ThCr2Si2-type SrRh<sub>2</sub>As<sub>2</sub>, +2.4% [001] uniaxial strain by CHGNet 0.3.0 (machine-learned potential) => energy relative to the unstrained cell 1.146 meV/atom, uniaxial stress, positive in tension 0.807 GPa
Na6In2As3P (Cm) by DFT-LDA => hole mass (harmonic mean over directions) 0.174 m_e
SrLaNS (No. 160) by WC => calculated smallest direct gap 1.592 eV
Na<sub>2</sub>Pt<sub>2</sub>P<sub>2</sub>S<sub>7</sub>O (No. 8) by r2SCAN meta-GGA => density 3.806 g/cm³, mean distance to the nearest neighbour 2.150 Å, lattice constant a 10.28 Å, lattice constant b 10.31 Å, lattice constant c 7.753 Å, β of the conventional cell 128.3 °